DFT results

a free-standing (111) film of 3 cation layers cut from polar orthorhombic (Pca21) ZrO2 (polar axis c, with 4 × (O replaced by 2 F) on each face per 46 Å² cell) was studied in HSE06 on r2SCAN+rVV10 geometries (remark: not checked against measurements; it may have no barrier to the lower form; only metastable), where its vacuum level step across the film (positive-polarization side minus negative-polarization side) equals -0.58 eV and its Δ(E_vac − E_VBM) relative to the bare film (bulk VBM, mean of the two faces) equals 2.41 eV.
Within r2SCAN on r2SCAN+rVV10 geometries, a free-standing (111) slab of polar orthorhombic (Pca21) Hf0.5Zr0.5O2 with 5 cation layers (polar axis c, Hf and Zr in alternate planes, at -1.5% biaxial strain, with 1 × (OH⁻ added on the positive face and H⁺ added on the negative face) per 44 Å² cell) (remark: not checked against measurements; sensitive to the arrangement of H) is found to have a vacuum level step across the film (positive-polarization side minus negative-polarization side) of 0.41 eV.